Calculated properties

Crystal & Symmetry & System & Functional & Remark & Result \\
\hline
Ir(111)-(2×2) with 0.25 ML of O in fcc sites & - & surface Ir atom (bonded to 9 Ir, and to O of the adsorbate; 1.2 Å below the adsorbate-free surface's top heavy atom; one of 2 alike) beside reacted Si(OEt)4 (split into C6H15O3Si (on Ir and O) and C2H5O (on Ir)), at a coverage of 0.98/nm² & RPBE ΔSCF on r2SCAN+rVV10 geometries & its lab check passed, but had no case like this; other products may be lower & Ir 4f7/2 XPS peak position on a Fermi-referenced binding-energy scale calibrated with one measured line 60.68 eV; Ir 4f7/2 chemical shift referenced to the substrate's own Ir 4f7/2 line -0.13 eV \\
a-HfO₂ (initially 6.7 OH/nm²) with 0.8 OH/nm² replaced by Br & - & surface unit cell of 1.20 nm² & r2SCAN+rVV10 & one patch of a glass that a learned potential made & change in the vacuum level from the unmodified surface, with potentials aligned deep in the slab 0.73 eV \\
clean (0001) surface of cobalt & - & reaction Hf(NMe2)4 → Hf(NMe2)3* + NMe2* (Hf(NMe2)4 = tetrakis(dimethylamido)hafnium) at a full inhibitor layer of butanethiol (bound by BuSH → C4H9S* + ½ H2; 6.1 per nm²), less one molecule per cell,, A = 1.47 nm², P = 10 Pa & transition-state theory on r2SCAN+rVV10 & not checked against measurements; a structure isn't fully relaxed; a surface atom is drawn up, over an unknown barrier; from a constrained structure, not a true saddle; with estimated vibrations & log10(A / s⁻¹) for the reaction from the adsorbed state at 250 °C 9.9; log10 of the rate constant from the adsorbed state in s⁻¹ at 250 °C -32.1 \\
Y–O bond cleavage in Y(OH)F(H₂O)-OY(OH)₂(H₂O) (a cluster model of Y₂O₃) by H₂O₂ in aqueous solution with the reagent's O–O bond left intact & - & with 3 extra explicit water molecules and 1 M etchant, route where the new group first attaches to the metal & ωB97M-V/C-PCM//B3LYP-D4 & this method missed its lab check; the metal has fewer neighbors than in many solids, so may react far more easily than its film; the metal may hold too few waters; ωB97M-V's barriers on metals are below measured ones; forms with a further bridge, which can be much lower, were left out & largest free energy barrier at 25 °C measured from the reactants or any preceding minimum 75.8 kJ/mol; log10(k_Eyring/s⁻¹) per bond at 25 °C with 1 mol/L etchant -0.5 \\
the gas-phase dissociative electron attachment e⁻ + NbO2 → NbO⁻ + O & - & - & ωB97M-V//ωB97X-D3(BJ) & not checked against measurements & thermochemical onset at 0 K 5.21 eV \\
Ge4Se3S & P-1 & Zr on Ge's site, an ordered alloy, on the 2i site with 1 S + 2 Se neighbours at a mean 2.53 Å & r2SCAN+rVV10 with HSE06 band edges & a lower state may be missing; a further charge may be stable & highest stable defect charge state 2 e; q_min (lowest stable charge state) 0.00 e \\
NH adsorbed on Si-terminated IrSi(011) (axes b < a < c) & - & - & rev-vdW-DF2 & this method missed its lab check & formation energy relative to NH₃(g) and H₂(g) 0.50 eV \\
SiO₂(101) surface in the α-cristobalite phase with a silanol number of 4.9 OH/nm² (single silanols) & - & etch step (*O)2SiF2 + H2S(g) → (*O)SiF2(SH) + *OH (H2S breaking the Si-O back bond; once the site has reacted with 1 HF), 1.63 nm² supercell & r2SCAN+rVV10 & - & energy of the highest occupied state of the initial slab, referenced to vacuum -8.20 eV; vacuum-referenced lowest unoccupied eigenvalue of the slab prior to the step -1.59 eV; change Δp in the outward component of the cell's electric dipole moment from the starting surface to the activated complex 0.15 e Å \\
chlorine loss from adsorbed SiBrCl (SiBrCl* → SiBr* + Cl*) on the Si/Ti-terminated C54-TiSi₂(131) slab with bulk axes a < b < c & - & - & rev-vdW-DF2 & not checked against measurements & reaction energy with each species adsorbed separately 0.21 eV \\
amorphous In-Ga-Zn oxide (In:Ga:Zn = 5:1:6) & - & O atom (bonded to 1 In and 3 Zn at 2.01 to 2.17 Å), defect-free, quenched sample 1 & r2SCAN meta-GGA & such values missed their lab check; a learned potential made the glass & C_Q(¹⁷O) 2.10 MHz; quadrupolar asymmetry parameter η_Q 0.57 \\
surface dissociation step CH₄* + * → CH₃* + H* on Co/Si-terminated CoSi₂(110) & - & - & RPBE//rev-vdW-DF2 & not checked against measurements & reaction energy with each species adsorbed separately 0.35 eV \\
gas-phase dissociative ionization e⁻ + AlMe3(C2H4) → AlMe3⁺ + C2H4 + 2 e⁻ & - & - & PBE0-D3(BJ)//ωB97X-D3(BJ) & not checked against measurements & thermochemical onset at 0 K 9.08 eV \\
the reaction Si3H8* + F* → SiH3SiH2SiH2* + HF* on Si-terminated Mo3Si(110) & - & - & harmonic transition-state theory on r2SCAN+rVV10//rev-vdW-DF2 & the same calculation in rev-vdW-DF2 missed its lab check on barriers; an adsorbate has partly split & log10 of the backward rate constant in site⁻¹ s⁻¹ at 300 °C and unit coverages 5.4 \\
a-In-Ga-O (cation ratio In:Ga = 1:5) & - & Ga atom (bonded to 4 O; 3.81 Å from the defect) at an O vacancy (charge 0; the missing O was bonded to 4 Ga; nearest metals Ga at 1.3 Å, Ga at 1.6 Å, Ga at 2.3 Å, Ga at 2.3 Å and Ga at 3.4 Å) & r2SCAN meta-GGA & such values missed their lab check; a learned potential made the glass & ⁷¹Ga quadrupole coupling constant (C_Q) 22.4 MHz; quadrupolar asymmetry parameter η_Q 0.69 \\
Si(100)-(2×1)-H phase with all dimers doubly occupied as H–Si–Si–H & - & band of the antisymmetric C-H stretch of CH3 bonded to Al (4 modes per cell) at the reacting site after the step Si-H* + AlMe3 → Si-AlMe2* + CH4, 1.2 nm² supercell & r2SCAN+rVV10 & the product may have lower forms & ν̃_harm of the band's lowest-wavenumber component 3064 1/cm; harmonic wave number of the uppermost mode in the band 3094 1/cm; harmonic frequency ω seen with the IR field perpendicular to the surface plane 3091 1/cm; harmonic wavenumber for an electric field parallel to the surface 3071 1/cm \\
CH₃CH₂CH₂ adsorption on Ni-terminated δ-Ni₂Si(100), axes ordered b < a < c & - & - & r2SCAN+rVV10//rev-vdW-DF2 & the same calculation in rev-vdW-DF2 missed its lab check & formation energy relative to CH₄(g) and H₂(g) 1.53 eV \\
O_i defect in amorphous In-Ga oxide, cation ratio In:Ga = 1:1 & - & charge -1, with O bonded to Ga at 1.84 Å, Ga at 1.94 Å & r2SCAN meta-GGA & a learned potential made the glass & net atomic charge of that O from Bader analysis -0.94 e \\
Cu(100) at a terrace loading of 1.0 Br/nm² & - & etch step *CuBr + *Br → CuBr2(g) (the Cu is an adatom, and takes Br from the terrace), surface unit cell of 1.01 nm² & r2SCAN+rVV10 & - & zero-point energy correction to the barrier height 0.00 eV \\
CO₂ adsorbed on the CO-precovered (4.3 nm⁻²), Al/Ni-terminated NiAl(110) surface & - & 0.94 nm² surface supercell & r2SCAN+rVV10//rev-vdW-DF2 & the same calculation in rev-vdW-DF2 missed its lab check on clean surfaces & E_ad (negative = bound) -0.91 eV; change in adsorption energy relative to the clean surface (positive = weaker binding) -0.03 eV \\
gas-phase reaction Si(CH3)3(N(CH3)2) + B(OH)(OSiH3)2 → Si(CH3)3(OB(OSiH3)2) + HN(CH3)2 & - & second reactant: a molecular model of boron's hydroxyl; surface modeled: silica & ωB97X-D3(BJ) & - & reacting Si-N bond length in reactant 1 1.74 Å; MBO(Si–N) for the reacting bond in the first reactant 1.07; first reactant's Hirshfeld charge on silicon 0.41 e; r(H-O) for the reacting bond of reactant 2 0.96 Å; Mayer bond order of the reacting H-O bond in the second reactant 0.91 \\
non-polar orthorhombic (Pbcn) Hf0.75Zr0.25O2 with uncompensated vacancies on 3.12% of the O sites & - & no applied stress, one SQS realization with cell contents Hf₂₄Zr₈O₆₂ & HSE06 on r2SCAN+rVV10 geometries & not checked against measurements & energy of the highest filled state with respect to the polar Pca2_1 phase's, with the anions as the alignment reference 0.28 eV; conduction band edge relative to that of the polar Pca21 phase, with levels aligned at the anions -0.14 eV \\
bixbyite In₂O₃ & Ia-3 & substitutional La on the In site, In(C2) site, charge q = 0, n_def = 1e20 cm⁻³ & r2SCAN + T-matrix and Boltzmann transport & this method missed its lab check & LTC at 300 K with the defect modelled solely by its mass difference ΔM 13.3 W/mK; κ_L (300 K, defect IFC perturbation only) 12.1 W/mK \\
Si2=N• dangling bond near the Si₃N₄/Si(001) interface & - & 1.6 Å into the amorphous Si3N4 from interface 1, total charge 0, reaction: N• + H2 → N-H + H & r2SCAN meta-GGA & one path at one site in one model; the bonds that change differ from those named; not checked against measurements & forward barrier height 1.27 eV; activation energy for the reverse reaction, E_a,r 0.79 eV; total-energy change from initial to final state 0.47 eV \\
interstitial H in amorphous In-Ga-Zn oxide (In:Ga:Zn = 2:1:3) & - & - & HISS & a learned potential made the glass; not checked against measurements & sample-to-sample standard deviation of the transition level ε(+1/-1) between the lowest-energy sites of the respective charge states, with only the hydride counted at q = -1 0.10 eV \\